Calculated properties

| Crystal | Symmetry | Theory | Remark | Result |
|---|---|---|---|---|
| orthorhombic MnCoNi₂Ge₂ | Pmma | r2SCAN | - | formation energy -0.17 eV/atom |
| K2CrSe3 | C2/c | r²SCAN+rVV10 | the magnetic order is undecided | magnetic moment 0.33 μB/atom |